Calculated properties

Mg5Ag6Cd [C2/m]
functional: DFT-PBEsol
remark: doubtful
average DOS within approximately ±0.4 eV of the Fermi level: 0.263 states/eV per atom

Cd₆Sn₂S₄TeSe₃ [Fmm2]
functional: PET-OMat-S (machine-learned potential)
largest normal-mode wavenumber at the simulation cell's Brillouin-zone center: 201.9 cm⁻¹
mixing energy relative to Cd₃SnS₂Se₂ and Cd₃SnS₂Te₂ in the Pmm2 structure: 2.398 meV atom⁻¹

LaAt₃, freestanding sheet
functional: SOGGA
electron affinity χ: 3.64 eV

In₇GaAs₆Sb₂ [Pm], neutral indium vacancy (site 2 of 7), 32-atom supercell
functional: DFT-PBEsol
calculated ε(lowest unoccupied) − ε(highest occupied): 0.000 eV

(001) Ti₂Pt₃ surface [Cmcm], 6.9 Å thin film
functional: r2SCAN+SOC
remark: doubtful: it includes the strain energy of another functional's geometry
surface energy σ: 1.66 J m-2

Ag₂TeS [Cmc2₁]
functional: DFT (LDA)
average DOS within approximately ±0.4 eV of the Fermi level: 0.162 states/eV per atom

NiCuIn₄, (101)-oriented slab, slab thickness ca. 7 Å, Miller indices {111} in the underlying cubic lattice, Au substitution at the outermost In positions
functional: HISS
calculated band gap: 0.00 eV

CaPd2Sn [Pna21], (100) surface, 3.7 Å film
functional: DFT (LDA)
calculated band gap: 0.00 eV